Calculated properties

TiVRhGa [No. 216]
functional: OFR2
total magnetic moment per atom: 0.75 Bohr magnetons per atom